DFT results

LAK on r²SCAN geometries gives an O atom (bonded to 1 In, 1 Ga and 2 Zn; 2.62 Å from the defect) at an O vacancy holding one H (charge -1; as H on metal; the missing O was bonded to 1 In, 1 Ga and 2 Zn; nearest metals Zn at 1.7 Å, Ga at 2.0 Å, Zn at 2.3 Å, In at 2.5 Å and Zn at 3.2 Å) in InGaZnO4 (amorphous, low density, 4.75 g/cm³) (remark: such values missed their lab check; a learned potential made the glass; it may ionize in a larger cell; metals trap two of the electrons, and in HSE06 such forms are almost never as stable as charge +1) a ¹⁷O NMR quadrupolar coupling parameter C_Q of 2.74 MHz.